{"formula": "diamond cubic Si", "sg": "Fd-3m, No. 227", "case": "point defect Ti_i, charge +2, spin 1, about C3v symmetry, nucleus: Si with 4 Si at 2.34 to 2.47 Å and 1 Ti at 2.48 Å, 2.48 Å from the atom with the most spin, mean of 3 alike", "xc": "HSE", "net unpaired spin inside the atomic Voronoi polyhedron [electrons]": 0.019, "site-projected net spin of s character (PAW sphere) [electrons]": -0.004, "p-orbital spin population in the atom's PAW sphere [electrons]": -0.014, "d-orbital spin population in the atom's PAW sphere [electrons]": 0.012}
{"formula": "4H-SiC", "sg": "P63mc", "case": "F on C's site, 4H polytype, charge +2, spin 1/2, on the quasi-cubic site of C, about Cs symmetry, nucleus: F with 2 Si at 1.87 to 1.90 Å, part of the defect, 2.5 Å from the atom with the most spin", "xc": "PBEsol on HSE06 geometries", "remark": "this charge is never the stable one", "net unpaired spin inside the atomic Voronoi polyhedron [electrons]": 0.113}